According to DFT (r2SCAN), SiCN2 in Pmn21, no. 31 has an effective mass of electrons of 0.59 mₑ.
According to PBEsol+D4, cesium dichlorobromide (CsBrCl2) in P63/mmc, no. 194 has an effective mass of electrons of 1.53 mₑ.